{"compound": "bare cubic TaN(100)", "system": "recoil ejection of N from the surface, kick 25° from the outward normal at a random open azimuth to the N atom, which has 5 N-Ta bonds to the surface and is outermost, 0.77 nm² cell at 0 K, one trajectory after a recoil of 10.02 eV", "method": "r²SCAN molecular dynamics", "kinetic energy of the N along the normal (at 73.92 fs) [eV]": 0.27}